Calculated properties

Crystal, Symmetry, Case, Theory, E_vac − E_CBM [eV]
gallium titanium oxide (Ga₂Ti₂O₇), "P2₁/c, no. 14", "(010) face, 9.8 Å film", HSEsol, 4.06
MgY2HfO6, P21/c, "(010) surface, 8.5 Å film", hybrid DFT (HSE06), 2.20